Computed values

We ran PBEsol + Landauer transport on N at the Σ13 (510)[001] symmetric tilt grain boundary in fcc Cu (interstitial, 1.02 solute atoms per nm²) (remark: the same calculation in r2SCAN missed its lab check on pure metals' clean boundaries; may not be converged) and found that its solute contribution to the specific grain boundary resistance is 0.151 fΩ m², its RA is 0.263 fΩ m², its average reflection probability R is 22.9 % and its Landauer G/A is 0.8727 ×10¹⁵ S/m².
We ran PBEsol + Landauer transport on W substituting for Co at the Σ5 (310)[001] symmetric tilt grain boundary in fluorite CoSi2 (1.12 solute atoms per nm²) (remark: the same calculation in r2SCAN missed its lab check on pure metals' clean boundaries; a lower structure may exist; a lower, rearranged form isn't counted; may not be converged) and found that its solute contribution to the specific grain boundary resistance is 0.29 fΩ m², its RA is 2.52 fΩ m², its average reflection probability R is 67.0 % and its Landauer G/A is 0.2665 ×10¹⁵ S/m².
We ran r2SCAN + Landauer transport on L1₂ Al3Sc Σ11 (113)[1-10] symmetric tilt grain boundary with Co replacing Al (1.81 solute atoms per nm²) (remark: this method missed its lab check on pure metals' clean boundaries; the solute hardly binds there; the solute's site lies off the boundary plane; what a magnetic solute adds depends strongly on the functional; the functionals differ on the solute's moment; may not be converged) and found that its solute contribution to the specific grain boundary resistance is 0.11 fΩ m², its RA is 1.85 fΩ m², its average reflection probability R is 51.4 % and its Landauer G/A is 0.2783 ×10¹⁵ S/m².
We ran LAK + Landauer transport on Ta at the Σ3 (111)[1-10] symmetric tilt grain boundary in bcc W (substituting for W, 5.75 solute atoms per nm²) (remark: the same calculation in r2SCAN missed its lab check on pure metals' clean boundaries; the functionals differ widely on the added resistance; may not be converged) and found that its solute contribution to the specific grain boundary resistance is 0.050 fΩ m², its RA is 1.73 fΩ m², its average reflection probability R is 56.1 % and its Landauer G/A is 0.3241 ×10¹⁵ S/m².
We ran LAK + Landauer transport on Sn substituting for Ru at the Σ3 (111)[1-10] symmetric tilt grain boundary in CsCl-type RuAl (3.24 solute atoms per nm²) (remark: the same calculation in r2SCAN missed its lab check on pure metals' clean boundaries; the solute hardly binds there; the solute's site lies off the boundary plane; may not be converged) and found that its solute contribution to the specific grain boundary resistance is 0.37 fΩ m², its RA is 1.90 fΩ m², its average reflection probability R is 72.5 % and its Landauer G/A is 0.3818 ×10¹⁵ S/m².
When molybdenum replacing aluminum at a Σ9 (221)/[1-10] symmetrical tilt grain boundary in NiAl with the CsCl structure (1.35 solute atoms per nm²) is calculated with r2SCAN + Landauer transport (remark: this method missed its lab check on pure metals' clean boundaries; a lower structure may exist; may not be converged), the solute contribution to the specific grain boundary resistance is 0.11 fΩ m², the RA is 1.23 fΩ m², the average reflection probability R is 56.6 % and the Landauer G/A is 0.4604 ×10¹⁵ S/m².
When the manganese-containing Σ = 7 (321)[-111] symmetrical tilt boundary in body-centred cubic Mo (substituting for Mo, 1.08 solute atoms per nm²) is calculated with PBEsol + Landauer transport (remark: the same calculation in r2SCAN missed its lab check on pure metals' clean boundaries; the functionals differ widely on the added resistance; what a magnetic solute adds depends strongly on the functional; the functionals differ on the solute's moment; may not be converged), the solute contribution to the specific grain boundary resistance is 0.019 fΩ m², the RA is 0.757 fΩ m², the average reflection probability R is 48.3 % and the Landauer G/A is 0.6375 ×10¹⁵ S/m².
We ran PBEsol + Landauer transport on Mn at the grain boundary of a Σ3 (112)[1-10] symmetric tilt bicrystal of fcc Rh (substituting for Rh, 5.65 solute atoms per nm²) (remark: the same calculation in r2SCAN missed its lab check on pure metals' clean boundaries; the solute hardly binds there; the solute's site lies off the boundary plane; what a magnetic solute adds depends strongly on the functional; may not be converged) and found that its solute contribution to the specific grain boundary resistance is 0.157 fΩ m², its RA is 0.543 fΩ m², its average reflection probability R is 55.5 % and its Landauer G/A is 1.023 ×10¹⁵ S/m².
We ran r2SCAN + Landauer transport on Ni at the (11-23)[1-100] symmetric tilt grain boundary in hcp Ru (substituting for Ru, 1.21 solute atoms per nm²) (remark: this method missed its lab check on pure metals' clean boundaries; may not be converged) and found that its solute contribution to the specific grain boundary resistance is -0.009 fΩ m², its RA is 0.640 fΩ m², its average reflection probability R is 52.7 % and its Landauer G/A is 0.8237 ×10¹⁵ S/m².
When (101)-twinned MnP-type NiSi with Si replaced by W at the twin boundary (0.99 solute atoms per nm²) is calculated with r2SCAN + Landauer transport (remark: this method missed its lab check on pure metals' clean boundaries; a lower structure may exist; may not be converged), the solute contribution to the specific grain boundary resistance is 0.2 fΩ m², the RA is 1.88 fΩ m², the average reflection probability R is 54.0 % and the Landauer G/A is 0.2871 ×10¹⁵ S/m².